Computed values

At the HSE06 level, NaBi2S3F in P2_1/m shows an onset of the high-absorption region (α ≥ 10/μm) of 2.904 eV, a 589 nm reflectivity of 28.67 %, a n(589 nm) of 3.305, an imaginary part of the refractive index at 589 nm of 0.000, a n(193 nm) of 1.279 and an imaginary part of the refractive index at 193 nm of 2.139.
At the DD-r2SCANH level, AgS2TaO7 in Cmcm shows an onset of the high-absorption region (α ≥ 10/μm) of 5.970 eV, a 589 nm reflectivity of 9.548 %, a n(589 nm) of 1.894, an imaginary part of the refractive index at 589 nm of 0.000, a n(193 nm) of 2.399 and an imaginary part of the refractive index at 193 nm of 0.343.
According to r²SCAN, Cd2LuSbO6 in C2/m (lattice fixed to that of Ca2LuSbO6) has an onset of the high-absorption region (α ≥ 10/μm) of 3.745 eV, a 589 nm reflectivity of 14.34 %, a n(589 nm) of 2.219, an imaginary part of the refractive index at 589 nm of 0.017, a n(193 nm) of 2.209 and an imaginary part of the refractive index at 193 nm of 0.516.
At the WC level, NaBaP in F-43m shows an onset of the high-absorption region (α ≥ 10/μm) of 1.876 eV, a 589 nm reflectivity of 30.67 %, a n(589 nm) of 3.350, an imaginary part of the refractive index at 589 nm of 0.638, a n(193 nm) of 0.977 and an imaginary part of the refractive index at 193 nm of 1.403.
At the PBEsol level, ScAgS2O8 in C2/m shows an onset of the high-absorption region (α ≥ 10/μm) of 4.561 eV, a 589 nm reflectivity of 8.491 %, a n(589 nm) of 1.823, an imaginary part of the refractive index at 589 nm of 0.000, a n(193 nm) of 1.935 and an imaginary part of the refractive index at 193 nm of 0.296.
According to PBEsol, Mg2SnZnO4 in P2/m (at 16 GPa) has an onset of the high-absorption region (α ≥ 10/μm) of 1.341 eV, a 589 nm reflectivity of 22.17 %, a n(589 nm) of 2.333, an imaginary part of the refractive index at 589 nm of 0.939, a n(193 nm) of 2.061 and an imaginary part of the refractive index at 193 nm of 1.070.
According to PBEsol, In2Te3 in I41md has an onset of the high-absorption region (α ≥ 10/μm) of 2.095 eV, a 589 nm reflectivity of 32.03 %, a n(589 nm) of 3.538, an imaginary part of the refractive index at 589 nm of 0.477, a n(193 nm) of 1.198 and an imaginary part of the refractive index at 193 nm of 2.035.
According to PBEsol, Al3GaO4 in C2 (biaxial ε_∥ = -1%, (001) plane) has an onset of the high-absorption region (α ≥ 10/μm) of 2.452 eV, a 589 nm reflectivity of 18.52 %, a n(589 nm) of 2.511, an imaginary part of the refractive index at 589 nm of 0.001, a n(193 nm) of 2.114 and an imaginary part of the refractive index at 193 nm of 0.744.
At the PBEsol level, MgAg2GeSe4 in P1 shows an onset of the high-absorption region (α ≥ 10/μm) of 1.276 eV, a 589 nm reflectivity of 24.80 %, a n(589 nm) of 2.816, an imaginary part of the refractive index at 589 nm of 0.645, a n(193 nm) of 1.917 and an imaginary part of the refractive index at 193 nm of 1.947.
According to MN12-SX, LiSeAsS in Cm has an onset of the high-absorption region (α ≥ 10/μm) of 1.047 eV, a 589 nm reflectivity of 36.59 %, a n(589 nm) of 2.773, an imaginary part of the refractive index at 589 nm of 1.805, a n(193 nm) of 2.021 and an imaginary part of the refractive index at 193 nm of 1.388.
At the B1WC level, SbGaS2Se in Cmc2_1 shows an onset of the high-absorption region (α ≥ 10/μm) of 2.817 eV, a 589 nm reflectivity of 27.02 %, a n(589 nm) of 3.165, an imaginary part of the refractive index at 589 nm of 0.000, a n(193 nm) of 1.773 and an imaginary part of the refractive index at 193 nm of 2.086.
At the MVS level, AgZn2GaO4 in Fmm2 shows an onset of the high-absorption region (α ≥ 10/μm) of 3.169 eV, a 589 nm reflectivity of 12.23 %, a n(589 nm) of 2.038, an imaginary part of the refractive index at 589 nm of 0.241, a n(193 nm) of 2.014 and an imaginary part of the refractive index at 193 nm of 0.546.
According to evGW0@PBEsol, BaPb2Te3 in P-3m1 (+1% biaxial strain in (0001), no Poisson relaxation) has an onset of the high-absorption region (α ≥ 10/μm) of 2.270 eV, a 589 nm reflectivity of 40.89 %, a n(589 nm) of 4.543, an imaginary part of the refractive index at 589 nm of 0.132, a n(193 nm) of 1.000 and an imaginary part of the refractive index at 193 nm of 1.136.
According to r²SCAN, SbP3 in R3 has an onset of the high-absorption region (α ≥ 10/μm) of 1.277 eV, a 589 nm reflectivity of 54.87 %, a n(589 nm) of 5.061, an imaginary part of the refractive index at 589 nm of 2.850, a n(193 nm) of 1.446 and an imaginary part of the refractive index at 193 nm of 2.567.
At the HSE03 level, Co2CrGaO6 in R3 shows an onset of the high-absorption region (α ≥ 10/μm) of 2.672 eV, a 589 nm reflectivity of 32.29 %, a n(589 nm) of 3.632, an imaginary part of the refractive index at 589 nm of 0.000, a n(193 nm) of 2.379 and an imaginary part of the refractive index at 193 nm of 1.298.
At the r2SCAN+D3(BJ) level, BNH5Cl in Cmc2_1 shows an onset of the high-absorption region (α ≥ 10/μm) of 7.193 eV, a 589 nm reflectivity of 6.165 %, a n(589 nm) of 1.661, an imaginary part of the refractive index at 589 nm of 0.000, a n(193 nm) of 1.958 and an imaginary part of the refractive index at 193 nm of 0.002.
According to r²SCAN, LiClF6 in R-3 has an onset of the high-absorption region (α ≥ 10/μm) of 3.298 eV, a 589 nm reflectivity of 12.14 %, a n(589 nm) of 2.070, an imaginary part of the refractive index at 589 nm of 0.000, a n(193 nm) of 2.257 and an imaginary part of the refractive index at 193 nm of 0.120.
At the r²SCAN level, BeAg2GeS4 in I-4 shows an onset of the high-absorption region (α ≥ 10/μm) of 2.611 eV, a 589 nm reflectivity of 24.10 %, a n(589 nm) of 2.928, a n(193 nm) of 2.319 and an imaginary part of the refractive index at 193 nm of 1.563.
At the r²SCAN level, Bi2TeO6 in Cmce (at 6 GPa) shows an onset of the high-absorption region (α ≥ 10/μm) of 3.541 eV, a 589 nm reflectivity of 17.21 %, a n(589 nm) of 2.418, an imaginary part of the refractive index at 589 nm of 0.000, a n(193 nm) of 2.517 and an imaginary part of the refractive index at 193 nm of 1.365.
According to OFR2, SrN6 in P2_1/m (+1.5% strain applied along the [100] axis) has an onset of the high-absorption region (α ≥ 10/μm) of 4.269 eV, a 589 nm reflectivity of 13.63 %, a n(589 nm) of 2.171, an imaginary part of the refractive index at 589 nm of 0.000, a n(193 nm) of 0.495 and an imaginary part of the refractive index at 193 nm of 1.662.
According to OFR2, Sr2Ca2Bi2Se in I4/mmm (at 2 GPa) has an onset of the high-absorption region (α ≥ 10/μm) of 1.490 eV, a 589 nm reflectivity of 39.38 %, a n(589 nm) of 3.902, an imaginary part of the refractive index at 589 nm of 1.310, a n(193 nm) of 0.917 and an imaginary part of the refractive index at 193 nm of 1.423.
According to r2SCANh, pyrite-type GeN2 in Pa-3 (-2% uniaxial strain along [111]) has an onset of the high-absorption region (α ≥ 10/μm) of 4.964 eV, a 589 nm reflectivity of 18.01 %, a n(589 nm) of 2.475, an imaginary part of the refractive index at 589 nm of 0.000, a n(193 nm) of 3.172 and an imaginary part of the refractive index at 193 nm of 0.487.
At the PBEsol level, Pb2BiNbO6 in C2/m shows an onset of the high-absorption region (α ≥ 10/μm) of 2.656 eV, a 589 nm reflectivity of 28.59 %, a n(589 nm) of 3.297, an imaginary part of the refractive index at 589 nm of 0.043, a n(193 nm) of 2.040 and an imaginary part of the refractive index at 193 nm of 1.921.
At the TM level, Ga4PAsSb2 in Amm2 (remark: doubtful: the cell isn't fully relaxed) shows an onset of the high-absorption region (α ≥ 10/μm) of 1.701 eV, a 589 nm reflectivity of 40.81 %, a n(589 nm) of 4.307, an imaginary part of the refractive index at 589 nm of 0.971, a n(193 nm) of 0.932 and an imaginary part of the refractive index at 193 nm of 2.530.